{"compound": "gaseous AuMe(N2)", "system": "name: (dinitrogen)(methyl)gold", "method": "B2GP-PLYP-D3(BJ)//ωB97X-D3(BJ)", "remark": "not checked against measurements", "vertical ionization energy [eV]": 9.39, "adiabatic ionization energy [eV]": 9.26, "adiabatic electron affinity [eV]": -0.08, "anion vertical detachment energy [eV]": 0.53}
{"compound": "amorphous form of InGaZnO4", "system": "O atom (bonded to 1 In and 2 Zn at 1.87 to 2.04 Å), pristine, quenched model 7", "method": "HSE06 on r2SCAN geometries", "remark": "such values missed their lab check; a learned potential made the glass; the sign means little, as η is near 1", "quadrupole coupling C_Q of ¹⁷O [MHz]": -3.38}
{"compound": "a-InZnO (In:Zn = 1:3)", "system": "O atom (bonded to 1 In and 3 Zn; 2.80 Å from the defect) at interstitial H (charge +1; as a hydroxyl; nearest metals Zn at 2.5 Å, Zn at 2.5 Å, Zn at 2.6 Å, Zn at 2.6 Å and Zn at 2.6 Å)", "method": "r2SCAN meta-GGA", "remark": "such values missed their lab check; a learned potential made the glass; includes a lasting rearrangement of the glass; the sign means little, as η is near 1", "quadrupole coupling C_Q of ¹⁷O [MHz]": 1.82, "field-gradient asymmetry η": 0.96}
{"compound": "NH2/NH-terminated amorphous Si3N4 (4.3 NH2/nm², 4.3 NH/nm²)", "system": "reaction N-H* + WCl5 → N-WCl4* + HCl at a full inhibitor layer of acetylacetone (enol) (bound by Hacac + NH2* → C5H7O2* + NH3; 3.4 per nm²), 1.16 nm² of surface per supercell", "method": "optB88-vdW//r2SCAN+rVV10", "remark": "not checked against measurements; a structure isn't fully relaxed; from a constrained structure, not a true saddle; its edge-sharing tetrahedra may be unusually reactive; one patch of a glass that a learned potential made; other bonds change too; the slab has a lower form", "transition-state energy (relative to the separated reactants) [eV]": 2.70, "activation barrier (from the adsorbed state) [eV]": 4.45, "shift of the transition-state energy by the inhibitor (inhibited less uninhibited surface, each at its best site) [eV]": 4.18}
{"compound": "AlAs", "space_group": "F-43m", "system": "coherent twin boundary on (111), a rotation twin, with 2×10²⁰ free electrons per cm³", "method": "LDA on r2SCAN geometries", "remark": "not checked against measurements", "fault energy [mJ/m²]": 12.2}
{"compound": "gas-phase dissociative electron attachment e⁻ + Mo(MeCp)(NO) → Mo(MeCp) + NO⁻", "method": "r2SCAN-D4//ωB97X-D3(BJ)", "remark": "not checked against measurements; a ground state's spin is unsure", "thermochemical threshold energy at 0 K [eV]": 3.54}
{"compound": "AlH(N(CH3)3) surface species on Al/Co-terminated CoAl(110)", "method": "r2SCAN+rVV10//rev-vdW-DF2", "remark": "the same calculation in rev-vdW-DF2 missed its lab check; the slab's lower magnetic state isn't used", "formation energy (against Al(s), CH4(g), NH3(g) and H2(g)) [eV]": 0.05}
{"compound": "α-Al2O3", "system": "oxygen vacancy (V_O), charge -1, spin 1/2, about C1 symmetry, nucleus: Al with 5 O at 1.89 to 2.04 Å, with the most spin", "method": "HSE06 hybrid DFT", "remark": "this charge is never the stable one; the isotropic part lacks core polarization", "isotropic ²⁷Al hyperfine coupling a [MHz]": 729, "axial ²⁷Al hyperfine coupling b (A∥ = a + 2b) [MHz]": 21.9}
{"compound": "gas-phase reaction Ta(NtBu)(OiPr)3 → Ta(NtBu)(OH)(OiPr)2 + propene", "method": "transition-state theory on PBE0-D3(BJ)", "remark": "not checked against measurements", "log10 of the high-pressure rate constant in s⁻¹ (200 °C)": -13.5, "log10 of the high-pressure rate constant in s⁻¹ (300 °C)": -8.6, "log10 of the high-pressure rate constant in s⁻¹ (400 °C)": -5.2}
{"compound": "Sc-doped, O-deficient tetragonal Hf0.5Zr0.5O2 (P42/nmc) with Sc on 6.25% of cation sites and compensating vacancies on 1.56% of O sites", "system": "on a (001) polar-phase template at -1% epitaxial strain, in its own energetically favored orientation, one Hf15Zr15Sc2O63 quasirandom configuration", "method": "r2SCAN+rVV10", "remark": "not checked against measurements", "mean optical permittivity": 4.90}
{"compound": "gaseous Mn2(CO)10", "method": "ωB97M-V//PBE0-D3(BJ)", "ground-state spin multiplicity": 1}
{"compound": "a (100) superlattice of rutile TiO2 and GeO2", "system": "7 and 1 cation planes in turn, stress-free, space group P2/m, the ideal rutile cell's axes", "method": "PBEsol on r2SCAN+rVV10 geometries", "remark": "not checked against measurements", "mean Born effective charge of O along a [e]": -2.93, "mean Born effective charge of O along b [e]": -2.95, "mean Born effective charge of O along c [e]": -3.63}
{"compound": "gas-phase dissociation Ir(chd) → Ir + chd", "system": "chd: 1,3-cyclohexadiene", "method": "PBE0-D3(BJ)//ωB97X-D3(BJ)", "remark": "not checked against measurements; includes a large, rough spin-orbit shift", "bond dissociation energy at 0 K [eV]": 2.36}
{"compound": "the gas-phase dissociation SeEtF → SeF + C2H5", "method": "CCSD(T)//ωB97X-D3(BJ)", "remark": "not checked against measurements", "bond dissociation energy at 0 K [eV]": 2.70}
{"compound": "W native oxide, modeled as a-WO3 with 4.1 OH/nm²", "system": "reaction C3H9OSi* + H2 → C3H10OSi + H* at a full inhibitor layer of (dimethylamino)trimethylsilane (bound by SiMe3(NMe2) + H* → SiC3H9* + C2H7N; 2.7 per nm²), cell footprint 1.46 nm², gas pressure set to 10 Pa", "method": "transition-state theory on r2SCAN+rVV10", "remark": "this method missed its lab check on layers' densities and losses; one patch of a glass that a learned potential made; the loss may only thin the layer; with estimated vibrations", "log10 of the net rate per site in s⁻¹, ignoring competing reactions (150 °C)": -25.2, "log10 of the net rate per site in s⁻¹, ignoring competing reactions (250 °C)": -19.9, "log10 of the net rate per site in s⁻¹, ignoring competing reactions (350 °C)": -16.4, "log10 of the net rate per site in s⁻¹, ignoring competing reactions (450 °C)": -13.8}
{"compound": "gas-phase fragmentation of C4F10 into two identical C2F5 units", "system": "parent molecule: decafluorobutane", "method": "B2GP-PLYP-D3(BJ)//ωB97X-D3(BJ)", "remark": "not checked against measurements", "bond dissociation energy at 0 K [eV]": 3.59}